[r2SCAN+rVV10] C2/c MgGeO3(110) with a P-6m2 MoC(10-10) overlayer, fit 2: minimum interfacial distance = 1.50 Å, interface dipole barrier = 1.44 eV
[r2SCAN+rVV10] P42/mnm MoO2(100) on C2/m Ni3Sn4(100): minimum interfacial distance = 1.77 Å, ΔΦ (MoO2 relative to Ni3Sn4) = 2.00 eV
[r2SCAN+rVV10] I4/mcm Ta2Si(101) on P21/m HfS3(001): minimum interfacial distance = 2.44 Å, interface dipole barrier = -0.792 eV
[r2SCAN+rVV10] P41212 SiO2(001) with a Pm-3n V3Sn(100) overlayer: minimum interfacial distance = 2.00 Å